Computed values

With HSE06 hybrid DFT, we obtain for Mg₂Pb₈TeS₅Se₄ (Amm2, #38) (remark: doubtful: the cell and its end members may not have kept one structure) an energy of mixing from Pb4MgS3Se2 and Pb4MgTe3Se2 in the I4mm structure of 23.55 meV/atom.
With r2SCAN+rVV10, we obtain for the (101) surface plane of Al₃Ir₂Mn (P4/mmm, #123) (11.2 Å film) a density of states within about 0.2 eV of the Fermi level of 0.347 states/eV per atom, a spin polarisation near the Fermi level of -23.29 % and a largest spin moment on one atom of 3.836 μB.
Calculations on Pt₂CoGe₄ (C2/m, #12) with r2SCAN meta-GGA yield a lattice constant a of 11.99 Å, a lattice constant b of 3.385 Å, a lattice constant c of 6.193 Å, a density of 10.98 g/cm³, a mean distance to the nearest neighbour of 2.428 Å and a β of the conventional cell of 117.2 °.
With HSE06 hybrid DFT, we obtain for the (100) surface plane of ZnPt₂LaSi (P4/nmm, #129) (4.2 Å film) a work function of 3.63 eV.
Calculations on Ga₄PdSc₅ (P4/mmm, #123) with PET-OMAD-S (machine-learned potential) yield a shear modulus (Hill average) of 36.22 GPa, a Young's modulus (Hill average) of 95.40 GPa, an elastic constant C11 of 108.0 GPa, an elastic constant C12 of 77.03 GPa, an elastic constant C13 of 77.75 GPa and an elastic constant C33 of 100.5 GPa.
With DFT (PBEsol), we obtain for the (001) surface plane of Ga₂CuBa (Cmcm, #63) (10.6 Å film) a work function of 3.56 eV.
With HSE06 hybrid DFT, we obtain for the (010) surface of Ge3SiC (Cm) (5.5 Å film) an ionization potential of 4.80 eV.
Calculations on Ti₄CN₂ (P1, #1) with r2SCAN meta-GGA yield a density of 4.995 g/cm³, a mean distance to the nearest neighbour of 2.062 Å, a lattice constant a of 5.752 Å, a lattice constant b of 5.816 Å, a lattice constant c of 5.978 Å and a mean distance from Ti to its 4 nearest neighbours of 2.103 Å.
Calculations on the Ga(Ge) defect (6-fold site) in Cu₄U₃Ge₄ (C2/m, #12) (1 in 12) with DFT (PBEsol) yield a lattice constant a of 7.694 Å, a lattice constant b of 13.57 Å, a lattice constant c of 4.292 Å, a mean distance from the doped site to its 6 nearest neighbours of 2.522 Å and a change in volume per atom of -0.063 %.
Calculations on the (010) surface of Nb5Mo (Cmmm) (20.5 Å film) with DFT-LDA yield a work function of 4.36 eV.
Calculations on the (001) surface plane of Sc₃Se₂S (Immm, #71) (5.7 Å film) with MACE-MPA-0 (machine-learned potential) yield a surface energy of 0.61 J/m2.
Calculations on MgSbSe₂Br (C2/m, #12) with SevenNet-0 (machine-learned potential) yield a volume of 28.2 Å³/atom.
Calculations on TiPtGe2 (Pmc21) with PET-OMat-S (machine-learned potential) yield a volume of 17.1 Å³/atom.
Calculations on the (11-20) surface plane of Al₂IrLa (R3m, #160) (6.5 Å film) with vdW-DF3-opt2 yield a density of states within about 0.2 eV of the Fermi level of 0.727 states/eV per atom.
Calculations on Co₄Zr₃Ge₂Si₂ (Immm, #71) with optB88-vdW yield a density of states within about 0.4 eV of the Fermi level of 0.698 states/eV per atom.
Calculations on SnCa₂SiO₆ (C2/m, #12) with DFT (PBEsol) yield a hole mass (harmonic mean over directions) of 2.013 m_e, a shear modulus (Hill average) of 95.47 GPa, a Young's modulus (Hill average) of 240.3 GPa, a highest zone-centre vibration of the computed cell of 739.8 cm⁻¹, a Poisson's ratio (Hill average) of 0.258 and a longitudinal speed of sound in a polycrystal of 7.654 km/s.